Calculated properties

compound & symmetry & case & theory & density of states N(E) averaged over approximately E_F ± 0.4 eV [states/eV per atom] \\
\hline
trigonal ordered SnS0.25Te1.75 & P3m1, no. 156 & same cell size and shape as Mo4STe7 & SCAN & 0.604 \\